Simulation summary

According to DFT (r2SCAN), Nb3WS6 (R3, No. 146) has a calculated bandgap energy of 0.00 eV.